r2SCAN+rVV10 predicts that the band of the Mo-O stretch of O bonded to Mo and Rh (one mode per cell) at the reacting site after the step MoO2Cl* → MoO2* + Cl* (earlier: MoO2Cl2 dissociates at its bond to Cl) on pristine Rh(111) (cell area 1.0 nm²) (remark: such values missed their lab check in r2SCAN+rVV10; the product may have lower forms) has a harmonic wavenumber of 778 cm-1. r2SCAN+rVV10//rev-vdW-DF2 gives cyclo[C(CHCH3)CHCHCHCH] adsorbed on Ir(111) precovered with 3.9 N per nm² (1.03 nm² cell) (remark: the same calculation in rev-vdW-DF2 missed its lab check on clean surfaces) an adsorption energy (negative if bound) of -3.66 eV and a change in adsorption energy from the clean surface (positive if weaker) of 0.60 eV.